DFT results

| Formula | Symmetry | Case | Method | Electronic density of states near the Fermi level (within about 0.2 eV) [states/eV per atom] |
|---|---|---|---|---|
| C$_{3}$Pt$_{2}$Si$_{3}$Sn$_{2}$ | #156 | +2.4% (11$\bar{2}$0) biaxial strain, out-of-plane dimension fixed | optB88-vdW | 0.313 |